Computed values

Q: What does r2SCAN+U give for RbCa2PuCl8 [P2/m]?
A: The other spins edge below the valence band top is 1.25 eV and the other spins edge above the conduction band bottom is 1.65 eV.

Q: What does r2SCAN meta-GGA give for Fe1 Pd2 [#164]?
A: The reflectance (450 nm) is 60 %, the reflectance (550 nm) is 60 %, the reflectance (633 nm) is 61 % and the reflectance (650 nm) is 62 %.

Q: What does r2SCAN meta-GGA give for LiTlTiO3 [Cmcm]?
A: The field gradient Vzz (Li) is 0.052 ×10²¹ V/m², the field gradient's asymmetry (Li) is 0.36, the quadrupole coupling size (Li) is 0.050 MHz, the highest NQR line (Li) is 0.026 MHz, the field gradient Vzz (Tl) is 13.4 ×10²¹ V/m² and the field gradient's asymmetry (Tl) is 0.03.

Task: estimate the r2SCAN meta-GGA result for Al3 Sn1 Ti12 [#47].
Answer: mean Bader charge (Ti) 0.52 e, mean Bader charge (Al) -1.46 e and mean Bader charge (Sn) -1.85 e

Q: What does r2SCAN meta-GGA give for CeRhSb [Pnma]?
A: The states at the Fermi level is 0.98 per eV per atom.

Q: What does r2SCAN+rVV10 give for Am1 Cl6 Fr2 Rb1 [#225]?
A: The mean Bader charge (Fr) is 0.91 e, the mean Bader charge (Rb) is 0.84 e, the mean Bader charge (Am) is 2.00 e and the mean Bader charge (Cl) is -0.78 e.

Task: estimate the r2SCAN shifted to the HSE06 gap result for Cu1 F6 Tc1 Tl1 [#149].
Answer: refractive index at 589 nm (across c) 1.00 and refractive index at 589 nm (along c) 1.52

Task: estimate the HSE06 hybrid DFT result for MgCrVO4 [Imma].
Answer: computed least direct gap 3.00 eV

Task: estimate the r2SCAN meta-GGA result for Be1 H1 V1 [#63].
Answer: permittivity at 633 nm (ε1) -3.0 and permittivity at 633 nm (ε2) 23

Q: What does r2SCAN meta-GGA give for ordered PdIn₀.₇₅Al₀.₂₅ [#123]?
A: The interband ε2 (0.5 eV) is 20, the interband ε2 (0.75 eV) is 8.4, the interband ε2 (1 eV) is 11, the interband ε2 (1.25 eV) is 4.3, the interband ε2 (1.5 eV) is 3.4 and the interband ε2 (2 eV) is 6.0.

Task: estimate the r2SCAN+U result for Li3 Mn1 O6 Rh1 [#5].
Answer: mean Bader basin volume (Li) 3.0 Å³, mean Bader basin volume (Mn) 6.5 Å³, mean Bader basin volume (Rh) 10.2 Å³ and mean Bader basin volume (O) 13.1 Å³

Task: estimate the r2SCAN+rVV10 result for La2 P1 Se1 [#59].
Answer: band centre from the Fermi level (filled shells, Se 4p) -4.22 eV

Task: estimate the r2SCAN+rVV10 result for AgCuGe2Te4 [Fmm2].
Answer: unscreened plasma energy of free electrons 2.95 eV, least unscreened plasma energy over polarisations 1.10 eV, lowest plasmon 14.79 eV, sunlight absorbed by an opaque piece 61 %, daylight through a 10 nm film 51 % and width of hyperbolic range 0.76 eV

Task: estimate the r2SCAN meta-GGA result for BaIrZnGa2 [P4/mmm].
Answer: electrons per atom (filled shells, Ga 4s) 1.4, band centre from the Fermi level (filled shells, Ga 4s) -6.73 eV, electrons per atom (filled shells, Ga 4p) 2.4 and band centre from the Fermi level (filled shells, Ga 4p) -3.12 eV

Task: estimate the r2SCAN meta-GGA result for Sc4CoAu3 [P4/mmm].
Answer: interband ε2 (0.5 eV) 49, interband ε2 (0.75 eV) 27, interband ε2 (1 eV) 16, interband ε2 (1.25 eV) 8.4, interband ε2 (1.5 eV) 9.3 and interband ε2 (2 eV) 8.7

Task: estimate the r2SCAN meta-GGA result for Au4 Sr3 [#71].
Answer: colour CIELAB (L*) 73, colour CIELAB (a*) 1, colour CIELAB (b*) -5 and colour CIELAB (C*) 5